First-principles data

Task: estimate the r2SCAN+rVV10 result for C5H11NO5S (P-1).
Answer: carbon 2p occupation number per atom 2.7, C 2p-band center vs. VBM (occupied states) -5.18 eV, hydrogen 1s occupation number per atom 0.6, H 1s-band center vs. VBM (occupied states) -5.18 eV, oxygen 2p occupation number per atom 4.6 and O 2p-band center vs. VBM (occupied states) -3.79 eV

Task: estimate the r2SCAN+rVV10 result for Ag<sub>2</sub>HgGeTe<sub>4</sub> (I-42m).
Answer: germanium 4p occupation number per atom 2.4, tellurium 5s occupation number per atom 1.8, occupied Te 5s band centre relative to E<sub>F</sub> -11.50 eV, tellurium 5p occupation number per atom 4.5 and occupied Te 5p band centre relative to E<sub>F</sub> -2.84 eV

Q: What does r²SCAN give for LiBaGaN<sub>2</sub> (C2/m)?
A: The barium 5p occupation number per atom is 5.9, the Ba 5p-band center vs. VBM (occupied states) is -12.57 eV, the gallium 4s occupation number per atom is 0.9, the Ga 4s-band center vs. VBM (occupied states) is -7.21 eV, the gallium 4p occupation number per atom is 1.1 and the Ga 4p-band center vs. VBM (occupied states) is -3.04 eV.

Q: What does r²SCAN give for La<sub>3</sub>PdAg<sub>2</sub>In<sub>3</sub> (P-62m)?
A: The lanthanum 5d occupation number per atom is 2.2, the occupied La 5d band centre relative to E<sub>F</sub> is -1.97 eV, the lanthanum 4f occupation number per atom is 0.2, the occupied La 4f band centre relative to E<sub>F</sub> is -1.44 eV, the palladium 4d occupation number per atom is 9.2 and the occupied Pd 4d band centre relative to E<sub>F</sub> is -3.08 eV.

Task: estimate the r2SCAN+rVV10 result for ordered Ba<sub>2</sub>SnTe<sub>2.8</sub>S<sub>1.2</sub> (Pm).
Answer: barium 5p occupation number per atom 6.0, Ba 5p-band center vs. VBM (occupied states) -12.61 eV, tin 5s occupation number per atom 1.3, Sn 5s-band center vs. VBM (occupied states) -7.58 eV, tin 5p occupation number per atom 2.2 and tellurium 5s occupation number per atom 1.8

Q: What does r²SCAN give for VRu2Zn (Fm-3m)?
A: The vanadium 3d occupation number per atom is 3.8, the occupied V 3d band centre relative to E<sub>F</sub> is -2.21 eV, the ruthenium 4d occupation number per atom is 7.5, the occupied Ru 4d band centre relative to E<sub>F</sub> is -2.34 eV, the zinc 3d occupation number per atom is 9.9 and the occupied Zn 3d band centre relative to E<sub>F</sub> is -6.87 eV.

Q: What does r2SCAN+rVV10 give for GaHf<sub>2</sub>Te<sub>4</sub> (C2/m)?
A: The tellurium 5p occupation number per atom is 4.3 and the occupied Te 5p band centre relative to E<sub>F</sub> is -3.40 eV.

Q: What does r²SCAN give for Sc<sub>5</sub>Ge<sub>2</sub> (C2/c)?
A: The scandium 3d occupation number per atom is 1.8, the occupied Sc 3d band centre relative to E<sub>F</sub> is -1.35 eV, the germanium 4s occupation number per atom is 1.4, the occupied Ge 4s band centre relative to E<sub>F</sub> is -8.81 eV, the germanium 4p occupation number per atom is 3.5 and the occupied Ge 4p band centre relative to E<sub>F</sub> is -2.60 eV.

Q: What does r²SCAN give for ScTiGa (P4/nmm)?
A: The scandium 3d occupation number per atom is 1.7, the occupied Sc 3d band centre relative to E<sub>F</sub> is -1.17 eV, the titanium 3d occupation number per atom is 2.9, the occupied Ti 3d band centre relative to E<sub>F</sub> is -1.07 eV, the gallium 4s occupation number per atom is 1.3 and the occupied Ga 4s band centre relative to E<sub>F</sub> is -6.32 eV.

Task: estimate the r²SCAN result for Ca<sub>2</sub>Pt<sub>3</sub>InGe<sub>4</sub> (P-4m2).
Answer: germanium 4s occupation number per atom 1.5, occupied Ge 4s band centre relative to E<sub>F</sub> -9.01 eV, germanium 4p occupation number per atom 3.1 and occupied Ge 4p band centre relative to E<sub>F</sub> -3.62 eV

Task: estimate the r²SCAN result for AgTe<sub>2</sub>F<sub>11</sub> (Ima2).
Answer: silver 4d occupation number per atom 9.9, Ag 4d-band center vs. VBM (occupied states) -1.07 eV, tellurium 5s occupation number per atom 1.1, Te 5s-band center vs. VBM (occupied states) -10.01 eV, tellurium 5p occupation number per atom 1.2 and Te 5p-band center vs. VBM (occupied states) -6.92 eV

Q: What does r²SCAN give for ordered Sc<sub>3</sub>In<sub>0.5</sub>Al<sub>0.5</sub> (P4/mmm)?
A: The aluminum 3p occupation number per atom is 2.8 and the occupied Al 3p band centre relative to E<sub>F</sub> is -1.83 eV.

Task: estimate the r²SCAN result for Bi<sub>4</sub>Ru<sub>2</sub>O<sub>11</sub> (P-1).
Answer: bismuth 6s occupation number per atom 1.7, Bi 6s-band center vs. VBM (occupied states) -8.81 eV, bismuth 6p occupation number per atom 1.3, Bi 6p-band center vs. VBM (occupied states) -4.34 eV, ruthenium 4d occupation number per atom 5.6 and Ru 4d-band center vs. VBM (occupied states) -4.27 eV

Task: estimate the r²SCAN result for Ti<sub>4</sub>Ni<sub>15</sub>Ga (P4/mmm).
Answer: gallium 4p occupation number per atom 2.6 and occupied Ga 4p band centre relative to E<sub>F</sub> -4.31 eV

Q: What does r²SCAN give for Y3RhPt2AlSn2 (Amm2)?
A: The yttrium 4d occupation number per atom is 2.1, the occupied Y 4d band centre relative to E<sub>F</sub> is -2.66 eV, the rhodium 4d occupation number per atom is 8.5, the occupied Rh 4d band centre relative to E<sub>F</sub> is -2.56 eV, the platinum 5d occupation number per atom is 9.0 and the occupied Pt 5d band centre relative to E<sub>F</sub> is -3.52 eV.

Q: What does r2SCAN+U+rVV10 give for CrI<sub>2</sub>·2H<sub>2</sub>O (C2/m)?
A: The iodine 5p occupation number per atom is 5.5 and the I 5p-band center vs. VBM (occupied states) is -2.64 eV.